Computed values

Task: estimate the PBE0-D3(BJ) result for gaseous [CaEt2]2.
Answer: min. d(Ca-C) (central atom–ligand) 2.383 angstrom, maximum Ca-C distance between the central atom and its ligands 2.642 angstrom, IAO charge on the central Ca 1.73 e, Bader partial charge on the Ca centre 1.51 e and central atom–central atom distance 2.896 angstrom